[RPBE//rev-vdW-DF2] the reaction SiClI* → SiI* + Cl* on Si-terminated NbSi2(10-12) (remark: not checked against measurements; a pose with a barely broken bond is lower): ΔE of reaction with adsorbates at infinite separation = -0.80 eV
[RPBE//rev-vdW-DF2] reaction Mo(N(CH3)2)4* → Mo(N(CH3)2)3* + N(CH3)2* on Mo(321) (remark: this method puts whole depositions too far uphill): ΔE of reaction with adsorbates at infinite separation = -2.38 eV
[rev-vdW-DF2] cyclo[C(CH2CH3)(SiH)CHCHCHCH]* → EtCp* + SiH* on Si-terminated NiSi2(111) (remark: not checked against measurements): ΔE of reaction with adsorbates at infinite separation = 0.12 eV
[optB88-vdW//rev-vdW-DF2] the reaction TiF2* → TiF* + F* on Si-terminated C49-TiSi2(021) (axes a < c < b) (remark: this method puts whole depositions too far uphill; the surface itself rearranges): ΔE of reaction with adsorbates at infinite separation = 0.07 eV
[rev-vdW-DF2] elementary step SiBr4* + * → SiBr3* + Br* on tetragonal MoSi2(112) with Si termination (remark: not checked against measurements): ΔE of reaction with adsorbates at infinite separation = -1.61 eV
[RPBE//rev-vdW-DF2] decomposition of adsorbed Al(Me-amd)I to adsorbed AlI and adsorbed Me-amd on NiAl(110) terminated by both Al and Ni, Me-amd: N,N'-dimethylacetamidinate (remark: this method puts whole depositions too far uphill): ΔE of reaction with adsorbates at infinite separation = 0.43 eV
[optB88-vdW//rev-vdW-DF2] the reaction C2H5* → C2H4* + H* on Sc/Si-terminated ScSi(010) (axes c < a < b) (remark: not checked against measurements): ΔE of reaction with adsorbates at infinite separation = 0.36 eV
[RPBE//rev-vdW-DF2] *AlHF2 → *AlHF + *F on the Al/Rh-terminated RhAl(110) facet (remark: this method puts whole depositions too far uphill; a bond is so stretched that an adsorbate may be little more than its pieces): ΔE of reaction with adsorbates at infinite separation = 0.73 eV
[r2SCAN+rVV10//rev-vdW-DF2] reaction SiH2* → SiH* + H* on Ru/Si-terminated CsCl-type RuSi(110) (remark: not checked against measurements): ΔE of reaction with adsorbates at infinite separation = 0.06 eV
[rev-vdW-DF2] reaction Ti(N(CH3)2)2Cl* → Ti(N(CH3)2)Cl* + N(CH3)2* on Al-terminated γ-TiAl(110) (remark: this method puts whole depositions too far uphill): ΔE of reaction with adsorbates at infinite separation = 0.22 eV
[optB88-vdW//rev-vdW-DF2] CNH2(ads) → CNH(ads) + H(ads) on the Ru(0001) surface (remark: not checked against measurements): ΔE of reaction with adsorbates at infinite separation = 0.20 eV
[HSE06-D3(BJ)//r2SCAN+rVV10] amorphous SiO2 with a methylated surface, used as a model of SiOCH, having 2.8 Si-CH3 and 1.4 OH per square nanometer, reaction [C4H10O3Si]H* + Ru(EtCp)2 → [C4H10O3Si]Ru(EtCp)* + EtCpH (Ru(EtCp)2 = bis(ethylcyclopentadienyl)ruthenium) at a full inhibitor layer of butyltrihydroxysilane (bound by Si(nBu)(OH)3 → SiC4H11O3* + H*; 2.8 per nm²), less one molecule per cell,, 1.45 nm² supercell (remark: not checked against measurements; one patch of a glass that a learned potential made; the separated products may be too high; the slab may have a lower form): reaction energy from the separated reactants to the separated products = 1.77 eV
[RPBE//rev-vdW-DF2] the reaction Mo(NH)(OH)Cl2* → Mo(NH)Cl2* + OH* on Mo/N-terminated β-Mo2N(001) (remark: this method puts whole depositions too far uphill; the program warned about an electronic state): ΔE of reaction with adsorbates at infinite separation = 0.80 eV
[optB88-vdW//rev-vdW-DF2] reaction Pt(MeCp)(CH3)* → Pt(CH3)* + (MeCp)* on Si-terminated PtSi(011) (axes b < a < c) (remark: this method puts whole depositions too far uphill): ΔE of reaction with adsorbates at infinite separation = -0.25 eV
[rev-vdW-DF2//r2SCAN+rVV10] bare anatase TiO2(101), etch step *TiCl3 + HCl(g) → *TiCl3-Cl + H (on 1 O) (HCl splitting its H-Cl bond; once the site has reacted with 3 HCl), 1.16 nm² cell (remark: not checked against measurements; other bonds change too; the product isn't quite the equation's): reaction energy from the separated reactants to the product = -0.73 eV
[rev-vdW-DF2] dissociation of adsorbed SiCl3F into adsorbed SiCl3 and an adsorbed F atom on Si-terminated IrSi(011) (axes b < a < c) (remark: not checked against measurements): ΔE of reaction with adsorbates at infinite separation = -1.50 eV
[r2SCAN+rVV10//rev-vdW-DF2] conversion of adsorbed BH3 and adsorbed chlorine into adsorbed BH2 and adsorbed HCl on Cu(111) (remark: not checked against measurements): ΔE of reaction with adsorbates at infinite separation = 1.95 eV
[RPBE//rev-vdW-DF2] the reaction TiCpNCl* → TiCpN* + Cl* on N/Ti-terminated TiN(100) (remark: this method puts whole depositions too far uphill): ΔE of reaction with adsorbates at infinite separation = 0.65 eV
[ωB97M-V//r2SCAN+rVV10 with a CCSD(T) cluster correction] β-Si3N4(0001) with 6.0 NH2 and 6.0 NH per nm², reaction N-H* + B2H6 → N-B2H5* + H2 (first ligand exchange), 1.50 nm² cell (remark: not checked against measurements; other bonds change too): reaction energy from separated reactants to separated products = -0.65 eV, energy change from separated reactants to products still adsorbed on the surface = -0.72 eV, desorption energy E_des (gaseous product) = 0.07 eV
[ωB97M-V//r2SCAN+rVV10] a-Al2O3 (7.2 OH/nm²), reaction MeSH → SMe* + H* (by S-H scission; MeSH = methanethiol), 1.11 nm² supercell (remark: not checked against measurements; one patch of a glass that a learned potential made; the slab has a lower form): energy of the adsorbed products relative to the separated reactants = -0.39 eV
[optB88-vdW//r2SCAN+rVV10] a-HfO2 (6.7 OH/nm²), reaction MoCl5 → MoCl4* + Cl* at a full inhibitor layer of aniline (bound by aniline + OH* → C6H6N* + H2O; 4.2 per nm²), less one molecule per cell,, 1.19 nm² supercell (remark: not checked against measurements; in the adsorbed product the ligand only bridges to the surface; one patch of a glass that a learned potential made): energy of the adsorbed products relative to the separated reactants = -1.24 eV
[optB88-vdW//rev-vdW-DF2] CHCHCHCHCCHC(ads) → CCHCHCHCCHC(ads) + H(ads) on the Ir(111) surface (remark: not checked against measurements): ΔE of reaction with adsorbates at infinite separation = -0.09 eV
[RPBE//rev-vdW-DF2] reaction Ta(N(CH3)2)* + H* → Ta* + HN(CH3)2* on N-terminated ε-TaN(10-11) (remark: this method puts whole depositions too far uphill): ΔE of reaction with adsorbates at infinite separation = 1.52 eV
[rev-vdW-DF2] CHCHCHCHCH* → CHCHCHCCH* + H* on the Ni/Si-terminated NiSi(010) surface (lattice parameters b < a < c) (remark: not checked against measurements; the surface itself rearranges): ΔE of reaction with adsorbates at infinite separation = 0.11 eV
[RPBE//rev-vdW-DF2] reaction SiOCH(CH2N(CH3)2)(CH3)* → dmap* + Si* on Ni-terminated δ-Ni2Si(100) (axes b < a < c), dmap: 1-dimethylamino-2-propoxide (remark: not checked against measurements; the surface itself rearranges): ΔE of reaction with adsorbates at infinite separation = 0.35 eV
[rev-vdW-DF2//r2SCAN+rVV10] clean (110) facet of W, reaction HfI4 → HfI3* + I* at a full inhibitor layer of ethanol (bound by EtOH → C2H5O* + ½ H2; 6.7 per nm²), less one molecule per cell,, 1.48 nm² supercell (remark: not checked against measurements; the inhibitors move aside, over an unknown barrier; the reference layer relaxed to a lower form): energy of the adsorbed products relative to the separated reactants = -0.07 eV
[rev-vdW-DF2] reaction Hf(N(CH3)2)2N* + H* → Hf(N(CH3)2)N* + HN(CH3)2* on Hf/N-terminated HfN(100) (remark: this method puts whole depositions too far uphill; the program warned about an electronic state): ΔE of reaction with adsorbates at infinite separation = 1.51 eV
[r2SCAN on r2SCAN+rVV10 geometries] fluorosilicate glass (SiOF) with 7% F (modelled as Si36F8O68), reaction Si-O + H2 → Si-H + H-O of one molecule with one Si-O bond, mean over 3 typical bonds (remark: the same calculation in r2SCAN+rVV10 missed its lab check on reaction energies; the glass is a bond-switching model): reaction energy relative to the gas-phase molecule and the pristine glass (negative = exothermic) = 1.30 eV
[optB88-vdW//rev-vdW-DF2] the reaction SiH2F* → SiHF* + H* on Rh(211) (remark: not checked against measurements; a bond is so stretched that an adsorbate may be little more than its pieces): ΔE of reaction with adsorbates at infinite separation = -0.60 eV
[HSE06-D3(BJ)//r2SCAN+rVV10] bare rutile GeO2(110), etch step HBr(g) → Br (on 1 Ge) + H (on 1 O) (HBr splitting its H-Br bond, starting over Ge and O), 1.07 nm² cell (remark: not checked against measurements; sensitive to the slab's thickness): reaction energy from separated reactants to product = -1.98 eV
[r2SCAN+rVV10//rev-vdW-DF2] formation of surface-bound Al(CH3)2 and acac fragments from Al(acac)(CH3)2 adsorbed on the Al/Sc-terminated (111) facet of Al3Sc, acac: acetylacetonate (remark: this method puts whole depositions too far uphill): ΔE of reaction with adsorbates at infinite separation = 0.07 eV
[rev-vdW-DF2//r2SCAN+rVV10] Si(111) whose top-layer Si atoms each carry one Cl, etch step (*Si)2SiCl2 → the surface without it + SiCl2(g) (SiCl2 leaving; once the site has reacted with 1 Cl2), 1.15 nm² surface cell (remark: r2SCAN+rVV10 missed its lab check on desorption; an adsorbed atom starts beneath the surface; includes the strain of a crowded layer): E_rxn to the isolated products = 0.12 eV